First-principles data

1. rhombohedral In$_7$Te$_{10}$ (space group R32), potassium interstitial ($\mathrm{K_{i}}$): the study of a defect (r2SCAN+rVV10, against HSE06's band edges) defect formation energy for a midgap Fermi level, minimized over the allowed atomic chemical potentials 0.21 eV, energy to form the interstitial from its elemental reservoir at a mid-gap Fermi level -2.08 eV